First-principles data

single Re atom on defective monolayer h-BN (free-standing, 4-atom vacancy: one B and its three first neighbours) by rev-vdW-DF2 on r2SCAN+rVV10 geometries (remark: not checked against measurements; the path didn't fully converge; leaving the opening costs more) => trans-sheet penetration energy barrier measured from the as-landed position 0.22 eV